Q: What does r2SCAN give for V6CuP in P3?
A: The ΔHf is -0.32 eV/atom.

Task: estimate the r2SCAN result for neutral neon in an interstitial position (Ne_i) in rhombohedral Ag6Cu in R-3 (28-atom cell, Cu-rich).
Answer: formation energy 3.84 eV

Q: What does PBEsol give for the (100) surface of In4AlP2Sb3 in C2 (19.5 Å film)?
A: The E_surf is 0.68 J m-2.

Q: What does r2SCAN give for monoclinic Y4CuIn in P21/m?
A: The lattice parameter along the a axis is 5.301 Å, the lattice parameter b is 7.134 Å, the c lattice constant is 8.690 Å, the calculated density is 5.470 g/cm^3, the average nearest-neighbor distance is 2.902 Å and the angle between the a and c axes of the conventional cell is 99.43 degrees.

Task: estimate the PBEsol result for the tetragonal FePtPdNi (100) surface in I-4m2 (5.7 Å film).
Answer: E_surf 2.34 J m-2

Q: What does HISS give for the (010) surface of K2CuNbSe4 in Fddd (10.0 Å film) (remark: doubtful: it includes the strain energy of another functional's geometry)?
A: The E_surf is 0.22 J m-2.

Q: What does PBEsol give for the hexagonal NaSrBi (10-10) surface in P-62m (21.6 Å film)?
A: The electron affinity χ is 2.75 eV.

Q: What does r2SCAN+SOC give for the hexagonal Sc3IrRh2Sn3 (10-10) surface in P-62m (6.4 Å film)?
A: The average DOS within approximately ±0.2 eV of the Fermi level is 0.708 states/eV per atom.

Task: estimate the PBEsol result for monoclinic Cs2CaCd2S4 in C2/m.
Answer: speed of sound (shear waves, polycrystal) 1.947 km s⁻¹ and θD from the mean sound velocity 212.4 K

Task: estimate the MACE-MPA-0 (machine-learned potential) result for a neutral O interstitial in Y6AsSe5 in C2/m (36-atom cell, from the pure elements).
Answer: formation energy -4.05 eV

Q: What does HSE06 give for the tetragonal Ti4RuAg (110) surface in P4/mmm (8.5 Å film)?
A: The calculated bandgap energy is 0.00 eV.

Task: estimate the LDA result for a substitutional palladium impurity at the platinum site (PdPt) in hexagonal Nb2Mn3Pt in P63/mmc (1 in 6).
Answer: average DOS within approximately ±0.4 eV of the Fermi level 1.027 states/eV per atom

Q: What does PBEsol give for neutral indium on the magnesium site (InMg) (site 3 of 5) in tetragonal Mg12In3Ga in P4/mmm (32-atom cell)?
A: The average DOS within approximately ±0.4 eV of the Fermi level is 0.398 states/eV per atom.

Q: What does SOGGA give for the orthorhombic Rh2Ni3 (001) surface in Immm (6.4 Å film)?
A: The average DOS within approximately ±0.2 eV of the Fermi level is 1.996 states/eV per atom, the spin polarization near the Fermi level is -39.76 % and the highest spin magnetic moment among all atomic sites is 0.764 μ_B.

Q: What does HISS give for the (010) surface of GaAlAsSb in Pmm2 (14.6 Å film)?
A: The calculated bandgap energy is 1.25 eV.

Q: What does HSE12s give for the trigonal FeCo5 (10-10) surface in P-3m1 (13.6 Å film) (remark: doubtful: it includes the strain energy of another functional's geometry)?
A: The E_surf is 4.90 J m-2.